First-principles data

## Ba2ZrTiO6 (P4mm)
DFT-PBEsol results
length of lattice vector a: 5.730 Å
length of lattice vector c: 4.168 Å